Simulation summary

According to SevenNet-0 (machine-learned potential), NaAgPtCl₆ in P312, no. 149 (remark: without LO-TO splitting) has a top zone-centre optical mode of 331 cm-1.